Calculated properties

[r2SCANh] Al4TiO8 in C2/m: E_f = -3.33 eV per atom
[r2SCAN+U, with HSE06's ε∞] Li₄Ni₃Ti₅O₁₆ in Cm, No. 8: static εr = 24.1